## FeCo₂Sb (I4/mmm), (001) plane strained biaxially by -1%
PBEsol results
density of states within about 0.2 eV of the Fermi level: 1.083 states/eV per atom
mean Fermi velocity: 2.454 10⁵ m/s
spin polarisation near the Fermi level: -45.69 %
largest spin moment on one atom: 2.664 μB
energy relative to the unstrained cell: 1.509 meV/atom
mean in-plane stress, positive in tension: -1.356 GPa

## Lu₂ZrRh (P4/mmm), in the Hf₂ZrRh lattice
PBEsol results
density of states within about 0.2 eV of the Fermi level: 0.968 states/eV per atom
mean Fermi velocity: 3.368 10⁵ m/s

## Pt₃Cd (Cmmm), in the Pt₃In lattice
HSE06 results
density of states within about 0.2 eV of the Fermi level: 0.592 states/eV per atom
mean Fermi velocity: 5.337 10⁵ m/s

## HgCu4 (I4/m), -1% uniaxial strain along [110]
r2SCAN+SOC results
density of states within about 0.2 eV of the Fermi level: 0.275 states/eV per atom

## Ti₂TaLi (P4/mmm), in the Ti₂TaZn lattice
PBEsol results
density of states within about 0.2 eV of the Fermi level: 1.307 states/eV per atom
mean Fermi velocity: 2.474 10⁵ m/s
Drude plasma energy (mean over directions): 4.264 eV
Drude plasma energy (in the basal plane): 4.530 eV
Drude plasma energy (along c): 3.674 eV
resistivity times mean free path, ρλ (mean over directions): 8.547 10⁻¹⁶ Ω m²

## SrMgZn2 (Amm2)
optPBE-vdW results
density of states within about 0.2 eV of the Fermi level: 0.552 states/eV per atom
mean Fermi velocity: 5.575 10⁵ m/s

## MoTi₂Al (Fm3̄m)
HSE06 results
density of states within about 0.2 eV of the Fermi level: 0.520 states/eV per atom
mean Fermi velocity: 3.961 10⁵ m/s

## Ba₂CuN₂ (I4/mmm)
rev-vdW-DF2 results
density of states within about 0.2 eV of the Fermi level: 0.718 states/eV per atom

## W₂CoNi (Pmm2)
LDA results
density of states within about 0.2 eV of the Fermi level: 0.692 states/eV per atom
mean Fermi velocity: 3.953 10⁵ m/s

## ZnPt₂In (Pmm2)
rMS-RPBEl results
density of states within about 0.2 eV of the Fermi level: 0.265 states/eV per atom
mean Fermi velocity: 10.62 10⁵ m/s

## Ti₃Ir₂Si₃ (P6̄2m), in the Ti₃Ir₂Ge₃ lattice
optB88-vdW results
density of states within about 0.2 eV of the Fermi level: 0.740 states/eV per atom

## MnCo (Pmma), at p = 4 GPa
PBEsol results
density of states within about 0.2 eV of the Fermi level: 0.952 states/eV per atom
mean Fermi velocity: 2.850 10⁵ m/s

## B2 RhIn
PBEsol+SOC results
density of states within about 0.2 eV of the Fermi level: 0.628 states/eV per atom

## Ni₃AgN (Pm3̄m), (001) plane strained biaxially by -3%
r2SCAN+rVV10 results
density of states within about 0.2 eV of the Fermi level: 0.693 states/eV per atom
spin polarisation near the Fermi level: -46.77 %
largest spin moment on one atom: 0.366 μB

## CaAuCuSi₂ (I4̄m2)
PBEsol results
density of states within about 0.2 eV of the Fermi level: 0.284 states/eV per atom
shear modulus (Hill average): 51.45 GPa
Young's modulus (Hill average): 132.7 GPa
elastic constant C11: 177.2 GPa
elastic constant C12: 42.31 GPa
elastic constant C13: 80.15 GPa

## AgSb₃S₆ (P1̄), in the AgBi₃S₆ lattice
HISS results
density of states within about 0.2 eV of the Fermi level: 0.196 states/eV per atom